crystal	case	functional	remark	result
a-InGaZnO4 model prepared by cooling at 3 K/ps	O atom (bonded to 1 In, 1 Ga and 1 Zn; to 2 In, 1 Ga and 1 Zn without the defect; 1.84 Å from the defect) at interstitial H (charge -1; as a hydroxyl; nearest metals Zn at 2.3 Å, Ga at 2.3 Å, In at 2.5 Å, Ga at 2.8 Å and In at 2.8 Å)	HSE06 on r2SCAN geometries	such values missed their lab check; a learned potential made the glass; it may ionize in a larger cell; metals trap two of the electrons, and in HSE06 such forms are almost never as stable as charge +1	¹⁷O quadrupole coupling C_Q (eQV_zz/h) 3.58 MHz
amorphous InGaZnO_x (In/Ga/Zn molar ratio 1/1/4)	O atom (bonded to 1 Ga and 3 Zn; 3.42 Å from the defect) at interstitial H (charge +1; as a hydroxyl; nearest metals Zn at 2.3 Å, Zn at 2.5 Å, Zn at 2.5 Å, In at 2.6 Å and Ga at 2.7 Å)	LAK on r2SCAN geometries	such values missed their lab check; a learned potential made the glass	¹⁷O quadrupole coupling C_Q (eQV_zz/h) 1.94 MHz
amorphous form of Ga2O3	O atom (bonded to 3 Ga at 1.86 to 1.88 Å), sample 3, generated by quenching, no defect introduced	HSE06 on r2SCAN geometries	such values missed their lab check; a learned potential made the glass	¹⁷O quadrupole coupling C_Q (eQV_zz/h) 6.63 MHz
amorphous InGaZnO_x (In/Ga/Zn molar ratio 2/2/1)	O atom (bonded to 1 In and 2 Ga at 1.82 to 2.23 Å), sample 3, generated by quenching, no defect introduced	r2SCAN meta-GGA	such values missed their lab check; a learned potential made the glass	¹⁷O quadrupole coupling C_Q (eQV_zz/h) 5.00 MHz; EFG asymmetry parameter η 0.74
amorphous InGaZnO_x (In/Ga/Zn molar ratio 10/1/1)	O atom (bonded to 3 In; 3.21 Å from the defect) at an O vacancy holding one H (charge +1; as H on metal; the missing O was bonded to 2 In and 1 Ga; nearest metals Ga at 2.0 Å, In at 2.4 Å, In at 2.7 Å, In at 3.1 Å and In at 3.3 Å)	LAK on r2SCAN geometries	such values missed their lab check; a learned potential made the glass	¹⁷O quadrupole coupling C_Q (eQV_zz/h) 3.42 MHz
amorphous InGaZnO_x (In/Ga/Zn molar ratio 3/1/1)	O atom (neighbours Ga at 1.85 Å (which has 3 O), Zn at 2.03 Å (5 O), In at 2.26 Å (6 O), In at 2.33 Å (5 O); 2.81 Å from the defect) at an O vacancy holding one H (charge +1; as H on metal; the missing O was bonded to 2 In, 1 Ga and 1 Zn; nearest metals Ga at 1.9 Å, In at 2.4 Å, In at 2.5 Å, Zn at 2.6 Å and In at 3.4 Å)	r2SCAN meta-GGA	such values missed their lab check; a learned potential made the glass	¹⁷O quadrupole coupling C_Q (eQV_zz/h) -3.42 MHz; EFG asymmetry parameter η 0.58
amorphous In-Ga-Zn oxide (In:Ga:Zn = 4:2:3)	O atom (bonded to 3 In and 1 Zn at 1.99 to 2.28 Å), defect-free, quenched sample 4	LAK on r2SCAN geometries	such values missed their lab check; a learned potential made the glass	¹⁷O quadrupole coupling C_Q (eQV_zz/h) 2.09 MHz
amorphous InGaZnO_x (In/Ga/Zn molar ratio 1/3/2)	O atom (bonded to 2 In, 1 Ga and 1 Zn; 3.13 Å from the defect) at an O vacancy (charge +2; the missing O was bonded to 2 In and 1 Zn; nearest metals In at 2.2 Å, In at 2.5 Å, Zn at 2.7 Å, Ga at 3.4 Å and Ga at 3.5 Å)	LAK on r2SCAN geometries	such values missed their lab check; a learned potential made the glass; includes a lasting rearrangement of the glass	¹⁷O quadrupole coupling C_Q (eQV_zz/h) -3.29 MHz
amorphous In-Ga-Zn oxide (In:Ga:Zn = 2:1:1)	O atom (bonded to 2 In and 2 Zn at 1.92 to 2.17 Å), defect-free, quenched sample 3	HSE06 on r2SCAN geometries	such values missed their lab check; a learned potential made the glass	¹⁷O quadrupole coupling C_Q (eQV_zz/h) -0.73 MHz
amorphous InGaZnO_x (In/Ga/Zn molar ratio 3/2/1)	O atom (bonded to 4 In; 2.64 Å from the defect) at an O vacancy holding two H (charge 0; as two H on metals; the missing O was bonded to 2 In and 1 Zn; nearest metals In at 2.0 Å, Zn at 2.3 Å, In at 2.4 Å, Ga at 2.8 Å and Ga at 3.4 Å)	LAK on r2SCAN geometries	such values missed their lab check; a learned potential made the glass	¹⁷O quadrupole coupling C_Q (eQV_zz/h) 2.81 MHz